Task: estimate the r2SCAN+U+rVV10 result for VGaTl$_{2}$Cl$_{6}$ (#2).
Answer: conduction-band effective mass 5.30 m_e

Task: estimate the HSE06 result for SnPuCsI$_{6}$ (#149).
Answer: calculated smallest direct band-gap energy E$_{g}$,dir 2.41 eV

Task: estimate the HSE06 result for HfDyF$_{7}$ (#4) (remark: 4f levels left out).
Answer: calculated band-gap energy 9.20 eV

Q: What does r2SCAN give for Sn$_{4}$PtRh$_{2}$ (#166)?
A: The Fermi-level DOS projected onto Rh 4d orbitals (per eV per Rh atom) is 0.43, the Fermi-level DOS projected onto Pt 5d orbitals (per eV per Pt atom) is 0.21, the Fermi-level DOS projected onto Sn 5s orbitals (per eV per Sn atom) is 0.060 and the Fermi-level DOS projected onto Sn 5p orbitals (per eV per Sn atom) is 0.26.

Task: estimate the r2SCAN result for Tb2CoGe2 (C2/m).
Answer: terbium 5d occupation number per atom 2.2, Tb 5d-band center vs. E$_{F}$ (occupied states) -2.36 eV, cobalt 3d occupation number per atom 7.9, Co 3d-band center vs. E$_{F}$ (occupied states) -1.76 eV, germanium 4s occupation number per atom 1.4 and Ge 4s-band center vs. E$_{F}$ (occupied states) -8.81 eV

Q: What does r2SCAN give for AgPd$_{6}$Ba$_{2}$Sb (#12)?
A: The zz component of the Ba electric-field-gradient tensor in its principal axis system is -1.45 ×10²¹ V/m², the (V$_{xx}$ − V$_{yy}$)/V$_{zz}$ at the Ba site is 0.68, the unsigned quadrupole coupling constant (QCC) of Ba is 8.28 MHz, the Ba NQR frequency ν$_{NQR}$ (highest line) is 4.45 MHz, the zz component of the Ag electric-field-gradient tensor in its principal axis system is -16.1 ×10²¹ V/m² and the (V$_{xx}$ − V$_{yy}$)/V$_{zz}$ at the Ag site is 0.31.

Q: What does r2SCAN+rVV10 give for MgLaCsBr$_{6}$ (#163)?
A: The occupied Br 4p band center relative to the valence band maximum is -0.87 eV.

Task: estimate the r2SCAN result for Ni4PdPt3 (P4/mmm).
Answer: magnetisation μ$_{0M}$ 0.54 T and DOS spin polarization at E$_{F}$ -69 %